First-principles data

- trigonal ZnHgS2 (P3m1), substitutional In on the Hg site (In(Hg)) (site 2 of 3), on 1 of 9 sublattice sites: PBE (remark: doubtful) net spin moment of the cell 0.485 μB, largest spin moment on one atom 0.022 μB
- trigonal Ga2InSb3 (P3m1), substitutional Te on the Sb site (Te(Sb)) (next to 3 Ga and 1 In), on 1 of 12 sublattice sites: PBEsol (remark: doubtful: it includes the strain energy of another functional's geometry) substitution energy 0.0 eV
- (0 1 0)-oriented monoclinic NbTaP2 surface (Cm), 6.6 Å thick: r²SCAN calculated band gap 0.0 eV
- rock-salt TaC (Fm-3m), (110) surface, 7.9 Å film: vdW-DF-cx density of states within about 0.2 eV of the Fermi level 0.426 states/eV per atom